First-principles data

Within r2SCAN+rVV10, the (11-2) surface of Ag2VO3(OH) in P21 is found to have a specific surface energy of 0.55 J/m^2. Within r2SCAN+rVV10, the (001) surface plane of Al2 Cu1 Sb1 Te2 in I-4m2 (remark: may be polar) is found to have a specific surface energy of 1.11 J/m^2.